Q: What does r2SCAN give for a B–H defect pair (B_N–H_i) in h-BN (P6_3/mmc, #194) (at the measured lattice, charge +1, Cs symmetry, atom: the defect's H, with 2 B as neighbours)?
A: The single-atom (Einstein) wavenumber (stiffest axis, with all other atoms held) is 2044 cm-1, the single-atom (Einstein) wavenumber (middle axis, with all other atoms held) is 1856 cm-1 and the single-atom (Einstein) wavenumber (softest axis, with all other atoms held) is 708 cm-1.

Q: What does DD-RSH-CAM give for a vanadium atom occupying a Si lattice site in alpha-Si3N4 (P31c, #159) (on the 6c site with 4 N neighbours at a mean 1.74 Å)?
A: The distance from the V atom to its nearest neighbour, N (charge -2) is 1.98 Å, the displacement of the V atom from the lattice site (charge -2) is 0.24 Å, the distance from the V atom to its nearest neighbour, N (charge -4) is 2.07 Å and the displacement of the V atom from the lattice site (charge -4) is 0.41 Å.

Task: estimate the ωB97M-V//PBE0-D3(BJ) in PySCF result for the gas-phase reaction La(NMe2)3 + NH3 → La(NH2)(NMe2)2 + HNMe2 (remark: not checked against measurements; the saddle lies below the separated products; the reactants first form a complex; the barrier from the reactants' complex may be much higher).
Answer: activation enthalpy at 298 K (one step, from separated reactants) -42.7 kJ/mol

Q: What does r2SCAN give for wurtzite AlN with 16.7% Y on the cation sublattice ((0001) film at +2% biaxial strain, one quasi-random Al40Y8N48 cell) (remark: the same calculation in r2SCAN+rVV10 missed its lab check)?
A: The electromechanical coupling kt² is 13.9 %.

Q: What does r2SCAN give for a free-standing 0.66 nm thick (112) film of NbP (I4_1md, #109) (6 atomic layers, unlike faces with the top one Nb-terminated, 300 K, current along [11-1]) (remark: not checked against measurements; magnetic here, unlike the bulk, perhaps spuriously; functionals differ widely on its moments)?
A: The ballistic conductance per width is 1.29 G₀/nm, the ballistic conductance per cross-sectional area is 0.152 ×10¹⁵ S/m², the ratio to the bulk's ballistic conductance per area is 4.30, the ratio to the bulk's conductivity (at the same constant relaxation time) is 2.45 and the share of the ballistic conductance in the majority spin channel is 57 %.

Q: What does r2SCAN+rVV10//rev-vdW-DF2 give for the loss of one H atom from adsorbed (CH3)3CNH2 to the Rh(111) surface, leaving CH3C(CH2)(CH3)NH2* and H*, at a NH precoverage of 7.9 per nm² (1.01 nm² cell) (remark: the same calculation in rev-vdW-DF2 missed its lab check on clean surfaces' barriers; the layer rearranges into a higher form than its reference, and a lower one may exist; the slab's lower magnetic state isn't used)?
A: The activation barrier from the adsorbed reactant is 1.36 eV and the energy of the transition state relative to the gas-phase reactant is 0.71 eV.

Q: What does HSE06 give for a Si atom occupying a Zr lattice site in monoclinic ZrO2 (net spin 0 μB at charge 0 and 1 μB at charge -1, in a metastable form at charge 0) (remark: such energies were too low in their lab check)?
A: The vertical photoionization energy (electron release from charge -1) is 2.78 eV.

Q: What does r2SCAN give for Pt2Te3 (R-3m, #166) (r2SCAN structure) (remark: without dispersion, so weakly bound layers or chains may lie too far apart)?
A: The mean Fermi velocity is 6.21 ×10⁵ m/s.

Task: estimate the RPBE//PBE0-D3(BJ) result for the gas-phase reaction CH2CCHCCH → CHCCHCCH + H (remark: not checked against measurements).
Answer: reaction enthalpy at 298 K 335.4 kJ/mol

Task: estimate the ωB97M-V//ωB97X-D3(BJ) result for electron-impact cracking of Nb(NH2)2 gas to Nb(NH2)⁺ + NH2 + 2e⁻ (remark: not checked against measurements).
Answer: thermochemical threshold energy at 0 K 10.45 eV

Task: estimate the HSE06-D3(BJ)//r2SCAN+rVV10 with a ωB97M-V cluster correction result for the reaction GeH4(g) → GeH3* + H* (dissociative adsorption) at the two atoms of one dimer (bare Si and bare Si) on Si(001)-(2×1) with all other surface sites capped by Br (2.36 nm² cell) (remark: r2SCAN+rVV10 missed its lab check on barriers).
Answer: activation barrier (from the adsorbed state) 0.37 eV, transition-state energy (relative to the separated reactants) -0.31 eV and reverse barrier 2.25 eV

Q: What does CCSD(T)//ωB97X-D3(BJ) give for gaseous V(SiH3)Cl3 (name: trichloro(silyl)vanadium) (remark: not checked against measurements; spin-contaminated)?
A: The anion vertical detachment energy is 3.95 eV.

Q: What does transition-state theory on r2SCAN+rVV10 give for methoxo(methyl)bis(methylcyclopentadienyl)hafnium adsorbed on a full inhibitor layer of bis(dimethylamino)dimethylsilane (bound by SiMe2(NMe2)2 → SiC6H17N2* + ½ H2; 1.9 per nm²) on clean (0001) surface of ruthenium (1.57 nm² cell) (remark: not checked against measurements; with estimated vibrations)?
A: The Arrhenius activation energy of molecular desorption (250 °C) is 0.71 eV, the log10 of the prefactor of molecular desorption in s⁻¹ (250 °C) is 18.8, the log10 of the rate constant of molecular desorption in s⁻¹ (150 °C) is 10.3, the log10 of the rate constant of molecular desorption in s⁻¹ (250 °C) is 12.0 and the log10 of the rate constant of molecular desorption in s⁻¹ (350 °C) is 13.0.

Q: What does TASK on r2SCAN+rVV10 geometries give for a (001)-oriented SrRuO3/P4mm-PbTiO3/SrRuO3 heterostructure with RuO2-terminated electrodes under short-circuit boundary conditions (17 cation planes thick, ending in PbO, cubic perovskite SrRuO3 strained to fit the film, abrupt single-domain model) (remark: the same calculation in r2SCAN+rVV10 missed its lab check; a band edge is near the Fermi level in r2SCAN+rVV10, so carriers may spill into the film; includes any change in the interface's bonding)?
A: The change in the electron barrier on polarization switching (pointing away from the electrode minus toward it) is 1.50 eV.

Task: estimate the RPBE ΔSCF on r2SCAN+rVV10 geometries result for a C atom (in C5H13O2Si; bonded to 2 H, C and Si) of reacted Si(nPr)(OMe)3 (split into C5H13O2Si (on Mo) and CH3O (on Mo)) on bare Mo(110) (coverage 0.65 per nm²) (remark: its lab check passed, but had no case like this; other products may be lower).
Answer: core-level C 1s binding energy (from the Fermi level, calibrated to one measured line) 284.10 eV

Q: What does r2SCAN give for an O atom (bonded to 1 In and 3 Zn; 2.55 Å from the defect) at interstitial H (charge -1; as H on metal; nearest metals Zn at 1.7 Å, Zn at 1.7 Å, Zn at 1.8 Å, Zn at 2.8 Å and In at 3.2 Å) in indium zinc oxide (amorphous, 1 In per 2 Zn) (remark: such values missed their lab check; a learned potential made the glass; it may ionize in a larger cell; usually not the lowest form at this charge)?
A: The quadrupole coupling C_Q of ¹⁷O is 1.34 MHz and the field-gradient asymmetry η is 0.49.